DFT results

HfZr5Rh4Cu2 [I4mm] by r²SCAN-L -> mean density of states in a window of roughly ±0.4 eV centred on E_F 0.853 states/eV per atom
RuNi3Nb8 [C2/m, #12], biaxial ε_∥ = -2%, (001) plane by N12 -> mean density of states in a window of roughly ±0.4 eV centred on E_F 1.005 states/eV per atom, elastic strain energy 11.41 meV/atom, average in-plane stress (tensile positive) -5.005 GPa